Calculated properties

the aqueous cleavage of the Ge-O bond of GeF3-OSi(OH)3 (a cluster model of a silicate of Ge) by HF, 3 further explicit waters, etchant at 1 mol/L, associative path
functional: ωB97M-V/SMD//B3LYP-D4
remark: this method missed its lab check
electronic energy of the fourth transition state relative to the separated reactants (Ge-O breaks and H transfer): -85.6 kJ/mol
product complex (PC) electronic energy relative to infinitely separated reactants: -128.8 kJ mol⁻¹